Within r2SCAN+rVV10 with HSE06 band edges, the point defect Te_{Zn} in Cd2ZnTe3 (Cc, no. 9) is found to have a (1-/2-) thermodynamic transition level above the valence band edge of 1.39 eV and a (1-/2-) thermodynamic transition level below the conduction band edge of 0.38 eV.
The point defect H_{i} in reidite (zirconium(IV) silicate) (I41/a, no. 88) was studied in DD-RSH-CAM, where its (1+/1-) thermodynamic transition level above the valence band edge equals 5.61 eV and its (1+/1-) thermodynamic transition level below the conduction band edge equals 1.70 eV.
Within HSE06 hybrid DFT, the point defect V_{S} in K2Au2SnS4 (P-1, no. 2) (2i site at (0.21, 0.5, 0.26)) (remark: further charges may be stable) is found to have a (2+/0) thermodynamic transition level above the valence band edge of 0.86 eV and a (2+/0) thermodynamic transition level below the conduction band edge of 1.81 eV.
As vacancy in Mg2Sn2As3P (C2) (site 2a at 0 0.26 0) was studied in HSE06 hybrid DFT, where its (1+/0) thermodynamic transition level above the valence band edge equals 0.61 eV, its (1+/0) thermodynamic transition level below the conduction band edge equals 0.87 eV, its (0/1-) thermodynamic transition level above the valence band edge equals 0.83 eV and its (0/1-) thermodynamic transition level below the conduction band edge equals 0.66 eV.
Si on V's site in GaVO4 (Cmcm) was studied in HSE06 hybrid DFT, where its (1+/0) thermodynamic transition level above the valence band edge equals 0.83 eV, its (1+/0) thermodynamic transition level below the conduction band edge equals 3.93 eV, its (0/1-) thermodynamic transition level above the valence band edge equals 1.29 eV and its (0/1-) thermodynamic transition level below the conduction band edge equals 3.48 eV.
The point defect V_{Sr} in SrMgP3O2N5 (P21/c, no. 14) was studied in r2SCAN with HSE06 band edges, where its (1-/2-) thermodynamic transition level above the valence band edge equals 1.55 eV and its (1-/2-) thermodynamic transition level below the conduction band edge equals 4.07 eV.
N on S's site in beta-GaS (P63/mmc) was studied in r2SCAN+rVV10 with HSE06 band edges, where its (0/1-) thermodynamic transition level above the valence band edge equals 0.62 eV and its (0/1-) thermodynamic transition level below the conduction band edge equals 1.71 eV.
Within r2SCAN with HSE06 band edges, the point defect Si_{Ga} in Ag2GaAlO4 (P-3m1, no. 164) is found to have a (1+/0) thermodynamic transition level above the valence band edge of 2.37 eV and a (1+/0) thermodynamic transition level below the conduction band edge of 0.06 eV.